Calculated properties

Calculations on the (1 1 0) Hf5 In1 Ru4 surface (space group P4/mmm) (9.0 Å thick layer) with PET-OMat-S (machine-learned potential) yield a γ_surf of 1.81 J/m².
With PBEsol, we obtain for the (100) surface of PdAgO2 (space group C2/m) (11.5 Å film) a γ_surf of 1.02 J/m².
Calculations on the (0 0 1) Eu1 Ir1 Sn2 surface (space group Cmcm) (15.0 Å thick layer) with r2SCAN yield a γ_surf of 0.95 J/m².
Calculations on the (0 1 0) Ag1 Al6 Cu2 Ni1 surface (space group Cm) (4.1 Å thick layer) with r2SCAN yield a γ_surf of 1.23 J/m².
Calculations on the (1 1 0) Co1 Sc3 Zn2 surface (space group P4/mmm) (4.5 Å thick layer) with r2SCAN (remark: doubtful) yield a γ_surf of 1.47 J/m².
Calculations on the (1 1 0) Ga1 Ni2 Sc1 surface (space group Fm-3m) (4.2 Å thick layer) with HSE06 (remark: doubtful: it includes the strain energy of another functional's geometry) yield a γ_surf of 1.33 J/m².
Calculations on the (110) surface of MoIr3Al2 (space group P4/mmm) (8.1 Å film) with MACE-MPA-0 (machine-learned potential) yield a γ_surf of 2.42 J/m².
With r2SCAN, we obtain for the (1 1 0) Al3 Ga7 surface (space group C2/m) (11.5 Å thick layer) a γ_surf of 0.55 J/m².